Simulation summary

At the LAK on r2SCAN geometries level, a Ga atom (bonded to 4 O; 3.94 Å from the defect) at an O vacancy holding one H (charge +1; as H on metal; the missing O was bonded to 1 In, 1 Ga and 2 Zn; nearest metals Ga at 1.9 Å, In at 2.3 Å, Zn at 2.6 Å, Zn at 3.1 Å and In at 3.6 Å) in InGaZnO4 (amorphous) (remark: such values missed their lab check; a learned potential made the glass; includes a lasting rearrangement of the glass) shows a ⁷¹Ga QCC (C_Q) of 18.2 MHz.
According to HSE06 on r2SCAN geometries, a Ga atom (neighbours O at 1.80, 1.83 and 1.90 Å; H at 1.72 Å; nearest metal Ga at 3.16 Å; 1.72 Å from the defect) at an O vacancy holding one H (charge +1; as H on metal; the missing O was bonded to 2 Ga and 1 Zn; nearest metals Ga at 1.9 Å, Zn at 1.9 Å, Ga at 2.4 Å, Ga at 3.7 Å and Zn at 3.9 Å) in amorphous indium gallium zinc oxide with an atomic ratio of In:Ga:Zn = 1:3:2 (remark: such values missed their lab check; a learned potential made the glass) has a ⁷¹Ga QCC (C_Q) of -18.6 MHz and a quadrupolar asymmetry parameter ηQ of 0.82.
At the LAK on r2SCAN geometries level, a Ga atom (bonded to 4 O at 1.84 to 1.89 Å) in amorphous In-Ga-Zn oxide (In:Ga:Zn = 1:2:1) (defect-free, quenched sample 4) (remark: such values missed their lab check; a learned potential made the glass) shows a ⁷¹Ga QCC (C_Q) of -16.7 MHz.
According to r²SCAN, a Ga atom (bonded to 4 O at 1.82 to 1.94 Å) in Ga2O3 (amorphous) (defect-free quenched configuration #2) (remark: such values missed their lab check; a learned potential made the glass) has a ⁷¹Ga QCC (C_Q) of 23.0 MHz and a quadrupolar asymmetry parameter ηQ of 0.80.
At the HSE06 on r2SCAN geometries level, a Ga atom (bonded to 4 O at 1.81 to 1.86 Å) in amorphous indium gallium zinc oxide with an atomic ratio of In:Ga:Zn = 1:3:6 (defect-free quenched configuration #1) (remark: such values missed their lab check; a learned potential made the glass) shows a ⁷¹Ga QCC (C_Q) of 15.4 MHz.
At the HSE06 on r2SCAN geometries level, a Ga atom (neighbours O at 1.80, 1.83 and 1.86 Å; H at 1.65 Å; nearest metal Ga at 2.89 Å; 1.61 Å from the defect) at an O vacancy holding one H (charge -1; as H on metal; the missing O was bonded to 1 In and 2 Ga; nearest metals Ga at 1.6 Å, Ga at 2.2 Å, In at 2.5 Å, Ga at 2.7 Å and Ga at 3.5 Å) in amorphous indium gallium zinc oxide with an atomic ratio of In:Ga:Zn = 2:3:1 (remark: such values missed their lab check; a learned potential made the glass; it may ionize in a larger cell; metals trap two of the electrons, and in HSE06 such forms are almost never as stable as charge +1) shows a ⁷¹Ga QCC (C_Q) of 15.2 MHz and a quadrupolar asymmetry parameter ηQ of 0.43.
At the HSE06 on r2SCAN geometries level, a Ga atom (bonded to 4 O; 2.80 Å from the defect) at interstitial H (charge +1; as a hydroxyl; nearest metals Zn at 2.4 Å, Zn at 2.5 Å, Zn at 2.5 Å, Zn at 2.6 Å and Zn at 2.6 Å) in amorphous Ga-Zn oxide (Ga:Zn = 1:5) (remark: such values missed their lab check; a learned potential made the glass) shows a ⁷¹Ga QCC (C_Q) of 9.0 MHz.
According to r²SCAN, a Ga atom (bonded to 4 O; 3.92 Å from the defect) at interstitial H (charge -1; as H on metal; nearest metals In at 1.8 Å, In at 2.0 Å, Ga at 2.8 Å, In at 3.0 Å and In at 3.6 Å) in indium gallium oxide (amorphous, 1 In per 2 Ga) (remark: such values missed their lab check; a learned potential made the glass; usually not the lowest form at this charge; includes a lasting rearrangement of the glass) has a ⁷¹Ga QCC (C_Q) of -9.6 MHz and a quadrupolar asymmetry parameter ηQ of 0.63.
According to HSE06 on r2SCAN geometries, a Ga atom (bonded to 4 O; 2.69 Å from the defect) at an O vacancy holding two H (charge +2; as one H on metal and a hydroxyl; the missing O was bonded to 3 Ga; nearest metals Ga at 1.6 Å, Ga at 2.0 Å, Ga at 2.7 Å, Ga at 3.4 Å and Ga at 3.4 Å) in gallium zinc oxide (amorphous, 2 Ga per 1 Zn) (remark: such values missed their lab check; a learned potential made the glass; includes a lasting rearrangement of the glass) has a ⁷¹Ga QCC (C_Q) of -9.6 MHz.
At the LAK on r2SCAN geometries level, a Ga atom (bonded to 4 O; 3.14 Å from the defect) at an O vacancy holding one H (charge +1; as H on metal; the missing O was bonded to 3 Ga; nearest metals Ga at 1.8 Å, Ga at 2.3 Å, Ga at 2.8 Å, Ga at 3.0 Å and Ga at 3.1 Å) in amorphous In-Ga-Zn oxide (In:Ga:Zn = 1:4:1) (remark: such values missed their lab check; a learned potential made the glass) shows a ⁷¹Ga QCC (C_Q) of 26.0 MHz.
At the LAK on r2SCAN geometries level, a Ga atom (bonded to 4 O; to 5 O without the defect; 2.52 Å from the defect) at interstitial H (charge -1; as a hydroxyl; nearest metals Zn at 2.5 Å, Ga at 2.5 Å, Zn at 2.5 Å, In at 2.6 Å and In at 2.8 Å) in amorphous indium gallium zinc oxide with an atomic ratio of In:Ga:Zn = 3:1:1 (remark: such values missed their lab check; a learned potential made the glass; it may ionize in a larger cell; metals trap two of the electrons, and in HSE06 such forms are almost never as stable as charge +1; includes a lasting rearrangement of the glass) shows a ⁷¹Ga QCC (C_Q) of 21.7 MHz.
At the LAK on r2SCAN geometries level, a Ga atom (bonded to 4 O; 2.92 Å from the defect) at interstitial H (charge -1; as a hydroxyl; nearest metals Ga at 2.3 Å, In at 2.7 Å, Ga at 2.9 Å, In at 2.9 Å and Ga at 2.9 Å) in amorphous indium gallium zinc oxide with an atomic ratio of In:Ga:Zn = 2:2:1 (remark: such values missed their lab check; a learned potential made the glass; metals trap two of the electrons, and in HSE06 such forms are almost never as stable as charge +1) shows a ⁷¹Ga QCC (C_Q) of 12.5 MHz.
At the LAK on r2SCAN geometries level, a Ga atom (bonded to 4 O; 3.09 Å from the defect) at interstitial H (charge -1; as H on metal; nearest metals Zn at 1.7 Å, Ga at 1.7 Å, Zn at 2.3 Å, Zn at 2.7 Å and Ga at 3.1 Å) in amorphous In-Ga-Zn oxide (In:Ga:Zn = 4:1:1) (remark: such values missed their lab check; a learned potential made the glass; usually not the lowest form at this charge) shows a ⁷¹Ga QCC (C_Q) of 14.3 MHz.
According to r²SCAN, a Ga atom (bonded to 4 O; 2.80 Å from the defect) at an O vacancy holding two H (charge +2; as one H on metal and a hydroxyl; the missing O was bonded to 3 Ga; nearest metals Ga at 2.0 Å, Ga at 2.2 Å, Ga at 2.6 Å, Ga at 3.2 Å and Ga at 3.4 Å) in indium gallium oxide (amorphous, 1 In per 5 Ga) (remark: such values missed their lab check; a learned potential made the glass) has a ⁷¹Ga QCC (C_Q) of 10.1 MHz and a quadrupolar asymmetry parameter ηQ of 0.69.
At the HSE06 on r2SCAN geometries level, a Ga atom (bonded to 4 O; 3.85 Å from the defect) at interstitial H (charge -1; as a hydroxyl; nearest metals Ga at 2.5 Å, Zn at 2.7 Å, In at 2.8 Å, Ga at 3.4 Å and Zn at 3.6 Å) in amorphous In-Ga-Zn oxide (In:Ga:Zn = 1:1:4) (remark: such values missed their lab check; a learned potential made the glass; metals trap two of the electrons, and in HSE06 such forms are almost never as stable as charge +1; includes a lasting rearrangement of the glass) shows a ⁷¹Ga QCC (C_Q) of -17.4 MHz.